Computed values

pyrochlore iridate Y2Ir2O7 | r2SCAN | TD-DFT optical penetration depth δp at λ = 30.4 nm: 10.7 nm | TD-DFT optical penetration depth δp at λ = 58.4 nm: 8.4 nm | TDDFT reflectance at 30.4 nm: 3.07 % | TDDFT reflectance at 58.4 nm: 6.9 %
cubic Li2Ni3F8 (P4332, cubic) | r²SCAN+U | calculated density: 3.89 g/cm^3 | energy above the lowest-energy combination of other phases: 38 meV atom⁻¹
La2Be2O5 (C2/c) | r²SCAN, harmonic | r2SCAN wavenumber of the lowest Γ-point optical phonon (negative when imaginary): 56 1/cm | r2SCAN maximum zone-center phonon frequency without the nonanalytic correction: 831 1/cm | DFT (r2SCAN) frequency of the lowest-lying period-doubling lattice mode (imaginary taken as negative): 32 1/cm | r²SCAN minimum phonon frequency (negative if imaginary, otherwise set to 0): 0 1/cm | maximum phonon frequency (r2SCAN): 909 1/cm | first moment of the normalized r2SCAN phonon density of states: 407 1/cm
rhombohedral ordered Cs0.5Na0.5GaH4 (R-3, rhombohedral) | r2SCAN | calculated density: 2.52 g/cm^3 | energy above the lowest-energy combination of other phases: 5 meV atom⁻¹ | cohesive energy (E_coh): 2.39 eV atom⁻¹
tetragonal CaPdBN (P4/nmm, tetragonal) | r2SCAN | lowest principal value of ρe-ph at 300 K from r2SCAN with any correction for spin-orbit interaction: 97.09 micro-ohm cm
triclinic Na3NiO3 (P-1, triclinic) | r2SCAN | bulk modulus K: 56 GPa
triclinic GaSi2O6 (P-1, triclinic), (001) facet | r²SCAN+rVV10 | VBM depth below vacuum: 7.3 eV
AuCu3-type ThSn3 | r²SCAN+rVV10 | calculated density: 9.28 g/cm^3 | energy above the lowest-energy combination of other phases: -7 meV atom⁻¹ | cohesive energy (E_coh): 4.66 eV atom⁻¹ | DOS at the Fermi level: 0.68 per eV per atom [measured: density = 9.3 g/cm³ (L12, 298 K, X-ray powder diffraction)]